DFT results

| Crystal | Symmetry | Theory | Remark | Formation energy [eV per atom] |
|---|---|---|---|---|
| In2GaAlSe6 | No. 146 | SCAN | doubtful: it includes the strain energy of another functional's geometry | -0.60 |
| Al3B3N4Sb2 | No. 156 | PET-OMat-S (machine-learned potential) | doubtful: it includes the strain energy of another functional's geometry | 0.05 |
| MnFePt2 | No. 123 | GGA-PBEsol | not the ground state | -0.21 |
| PbZn4Se5 | No. 44 | MACE-MPA-0 (machine-learned potential) | - | -0.62 |
| Mn2PdZn | No. 123 | SevenNet-l3i5 (machine-learned potential) | doubtful: it relaxed to a cell whose proportions differ from the given one's by over 8% | -0.11 |
| CaMg14Zr | No. 187 | PET-OMAD-S (machine-learned potential) | - | 0.03 |
| YSc2InN4 | No. 160 | GGA-PBE | - | -1.25 |
| ZrSi3O8 | P3m1 | SevenNet-l3i5+D3(BJ) (machine-learned potential) | - | -2.79 |